Computed values

Calculations on MgLi₂Ge (Fm3̄m, cubic) with r²SCAN, from the optical spectrum yield a plasma frequency of the conduction electrons of 4.21 eV.

With r2SCAN meta-GGA, we obtain for GaSr₃Na₃As₄ (P6₃mc, hexagonal) a net spin moment of 0.00 μ_B/atom.